According to optB86b-vdW on r2SCAN geometries, vacancy-mediated rhodium diffusion in VN (P-6m2, hexagonal) (N-site substitutional–vacancy pair, vacancy also on the N site) (remark: not checked against measurements; an upper bound; activation energies built on it missed their lab check) has a barrier to migration parallel to the (001) plane of 3.77 eV and an upper bound on the 3D migration barrier of 3.93 eV.